Simulation summary

* amorphous In$_{0.51}$Zn$_{0.3}$Si$_{0.19}$O$_{1.445}$: r²SCAN+rVV10 (remark: a learned potential made the glass) mass density ρ$_{m}$ 5.706 g/cm³, Young modulus 92.6 GPa, mean number of nearest neighbours around a cation 4.90, average nearest-neighbor bond length 2.034 Å, energy of formation -1.99 eV per atom
* amorphous Ge$_{0.3}$Sb$_{0.38}$Te$_{0.21}$Se$_{0.11}$: r²SCAN+rVV10 (remark: a learned potential made the glass) mass density ρ$_{m}$ 5.659 g/cm³, Young modulus 31.2 GPa, mean coordination 3.10, average nearest-neighbor bond length 2.708 Å, energy of formation 0.0531 eV per atom
* amorphous In$_{0.57}$Ga$_{0.32}$Zn$_{0.11}$O$_{1.45}$: r²SCAN+rVV10 (remark: a learned potential made the glass) mass density ρ$_{m}$ 6.226 g/cm³, Young modulus 103 GPa, mean number of nearest neighbours around a cation 5.05, average nearest-neighbor bond length 2.061 Å, energy of formation -1.83 eV per atom
* amorphous Co90Y10: r2SCAN (remark: a learned potential made the glass) mass density ρ$_{m}$ 8.106 g/cm³, average nearest-neighbor bond length 2.610 Å, energy of formation 0.0528 eV per atom
* amorphous Fe$_{0.78}$Ni$_{0.1}$P$_{0.12}$: r2SCAN (remark: a learned potential made the glass) mass density ρ$_{m}$ 7.426 g/cm³, mean coordination 12.4, average nearest-neighbor bond length 2.568 Å, energy of formation -0.0334 eV per atom
* amorphous Al$_{0.61}$Mg$_{0.31}$Si$_{0.08}$O$_{1.385}$: r²SCAN+rVV10 (remark: a learned potential made the glass) mass density ρ$_{m}$ 3.045 g/cm³, Young modulus 133 GPa, mean number of nearest neighbours around a cation 4.56, average nearest-neighbor bond length 1.863 Å, energy of formation -3.13 eV per atom
* amorphous Sb31S54Se15: r²SCAN+rVV10 (remark: a learned potential made the glass) mass density ρ$_{m}$ 3.996 g/cm³, Young modulus 19.7 GPa, average nearest-neighbor bond length 2.468 Å, energy of formation -0.113 eV per atom
* amorphous silicon boron aluminum oxynitride (B/(Si+B+Al) = 0.29, Al/(Si+B+Al) = 0.08, N/(N+O) = 0.63): r²SCAN+rVV10 (remark: a learned potential made the glass) mass density ρ$_{m}$ 2.657 g/cm³, Young modulus 163 GPa, mean number of nearest neighbours around a cation 3.70, average nearest-neighbor bond length 1.654 Å, energy of formation -1.62 eV per atom
* amorphous Si$_{0.47}$Mg$_{0.23}$La$_{0.2}$Al$_{0.1}$O$_{1.62}$: a learned potential ρ$_{mass}$ 3.487 g/cm³, number density 73.14 atoms/nm³, mean cation co-ordination number 4.847
* amorphous yttrium aluminum oxynitride (Al/(Y+Al) = 0.12, N/(N+O) = 0.48): r²SCAN+rVV10 (remark: a learned potential made the glass) mass density ρ$_{m}$ 4.879 g/cm³, Young modulus 107 GPa, mean number of nearest neighbours around a cation 5.25, average nearest-neighbor bond length 2.273 Å, energy of formation -2.64 eV per atom
* amorphous Al42Si30B28 oxide: r²SCAN+rVV10 (remark: a learned potential made the glass) mass density ρ$_{m}$ 2.459 g/cm³, Young modulus 79.6 GPa, mean number of nearest neighbours around a cation 3.90, average nearest-neighbor bond length 1.647 Å, energy of formation -2.91 eV per atom
* amorphous silicon boron oxynitride (B/(Si+B) = 0.16, N/(N+O) = 0.48): r²SCAN+rVV10 (remark: a learned potential made the glass) mass density ρ$_{m}$ 2.580 g/cm³, Young modulus 139 GPa, mean number of nearest neighbours around a cation 3.82, average nearest-neighbor bond length 1.656 Å, energy of formation -1.89 eV per atom
* amorphous Si$_{0.77}$Y$_{0.13}$Mg$_{0.1}$O$_{1.84}$: r²SCAN+rVV10 (remark: a learned potential made the glass) mass density ρ$_{m}$ 2.781 g/cm³, Young modulus 74.0 GPa, mean number of nearest neighbours around a cation 4.33, average nearest-neighbor bond length 1.788 Å, energy of formation -3.06 eV per atom
* amorphous Hf$_{0.75}$Mg$_{0.25}$O$_{1.75}$: r²SCAN+rVV10 (remark: a learned potential made the glass) mass density ρ$_{m}$ 8.394 g/cm³, Young modulus 145 GPa, mean number of nearest neighbours around a cation 6.06, average nearest-neighbor bond length 2.091 Å, energy of formation -3.58 eV per atom
* amorphous Co$_{0.66}$Si$_{0.1}$B$_{0.24}$: r2SCAN (remark: a learned potential made the glass) mass density ρ$_{m}$ 7.733 g/cm³, mean coordination 11.8, average nearest-neighbor bond length 2.371 Å, energy of formation -0.0734 eV per atom
* amorphous aluminum silicon oxynitride (Si/(Al+Si) = 0.44, N/(N+O) = 0.32): a learned potential ρ$_{mass}$ 2.831 g/cm³, number density 84.24 atoms/nm³, mean cation co-ordination number 4.175
* amorphous Ni$_{0.64}$W$_{0.13}$Si$_{0.23}$: r2SCAN (remark: a learned potential made the glass) mass density ρ$_{m}$ 9.793 g/cm³, mean coordination 12.1, average nearest-neighbor bond length 2.525 Å, energy of formation -0.220 eV per atom
* amorphous Al$_{0.39}$Zr$_{0.37}$Hf$_{0.24}$O$_{1.805}$: r²SCAN+rVV10 (remark: a learned potential made the glass) mass density ρ$_{m}$ 5.869 g/cm³, Young modulus 145 GPa, mean number of nearest neighbours around a cation 5.79, average nearest-neighbor bond length 2.030 Å, energy of formation -3.52 eV per atom
* amorphous W$_{0.67}$Ni$_{0.33}$: r2SCAN (remark: a learned potential made the glass) mass density ρ$_{m}$ 16.48 g/cm³, mean coordination 12.5, average nearest-neighbor bond length 2.741 Å, energy of formation 0.270 eV per atom
* amorphous In$_{0.6}$Sn$_{0.21}$Ga$_{0.11}$Zn$_{0.08}$O$_{1.565}$: r²SCAN+rVV10 (remark: a learned potential made the glass) mass density ρ$_{m}$ 6.664 g/cm³, Young modulus 116 GPa, mean number of nearest neighbours around a cation 5.54, average nearest-neighbor bond length 2.109 Å, energy of formation -1.79 eV per atom
* amorphous Zn$_{0.44}$In$_{0.3}$Ga$_{0.26}$O$_{1.28}$: r²SCAN+rVV10 (remark: a learned potential made the glass) mass density ρ$_{m}$ 6.003 g/cm³, Young modulus 105 GPa, mean number of nearest neighbours around a cation 4.73, average nearest-neighbor bond length 2.025 Å, energy of formation -1.75 eV per atom
* amorphous In$_{0.8}$Al$_{0.11}$Sn$_{0.09}$O$_{1.55}$: r²SCAN+rVV10 (remark: a learned potential made the glass) mass density ρ$_{m}$ 6.519 g/cm³, Young modulus 117 GPa, mean number of nearest neighbours around a cation 5.59, average nearest-neighbor bond length 2.122 Å, energy of formation -1.93 eV per atom
* amorphous hafnium yttrium oxynitride (Y/(Hf+Y) = 0.13, N/(N+O) = 0.24): r²SCAN+rVV10 (remark: a learned potential made the glass) mass density ρ$_{m}$ 9.289 g/cm³, Young modulus 158 GPa, mean number of nearest neighbours around a cation 6.17, average nearest-neighbor bond length 2.151 Å, energy of formation -3.23 eV per atom
* amorphous Co$_{0.73}$Zr$_{0.15}$B$_{0.12}$: r2SCAN (remark: a learned potential made the glass) mass density ρ$_{m}$ 8.115 g/cm³, mean coordination 12.0, average nearest-neighbor bond length 2.552 Å, energy of formation -0.0502 eV per atom